compound; space group; method; result
orthorhombic NdCoB4; Pbam, No. 55; DFT (PBE); mean atomic volume 10.2 Å³/atom
VCo2PdN; P4/mmm; PET-OMat-S (machine-learned potential); formation energy per atom -0.27 eV/atom
trigonal ordered GaAs0.375Sb0.625; P3m1, No. 156; DFT (r2SCAN); "unit-cell edge length a 4.208 angstrom; lattice constant c 27.75 angstrom; density 5.430 g/cm³; mean NN distance 2.550 angstrom"
orthorhombic Ir3Co2; Cmmm, No. 65; BEEF-vdW; mean atomic volume 13.3 Å³/atom